Simulation summary

TiTaCo2Si2 [Amm2, no. 38], -3.6% equibiaxial strain in (010) by r2SCAN → density of states within about 0.2 eV of the Fermi energy 0.764 states/eV per atom, energy relative to the unstrained structure 12.97 meV per atom, average in-plane stress (σ_xx + σ_yy)/2 (tensile > 0) -3.483 GPa
PtAg3 [P4/mmm, no. 123] by BEEF-vdW → density of states within about 0.2 eV of the Fermi energy 0.370 states/eV per atom, Fermi velocity averaged over the Fermi surface 8.353 10⁵ m/s
NbAuAl [I4mm, no. 107] by HSE06 → density of states within about 0.2 eV of the Fermi energy 0.443 states/eV per atom, Fermi velocity averaged over the Fermi surface 4.811 10⁵ m/s
TaZnAl2 [P4/mmm, no. 123] by r2SCAN → density of states within about 0.2 eV of the Fermi energy 0.381 states/eV per atom, Fermi velocity averaged over the Fermi surface 6.843 10⁵ m/s, ħω_p (directional average) 6.185 eV, unscreened plasma energy in the basal plane 6.111 eV, Drude plasma frequency for light polarized along c 6.332 eV, orientation-averaged ρλ product 10.69 10⁻¹⁶ Ω m²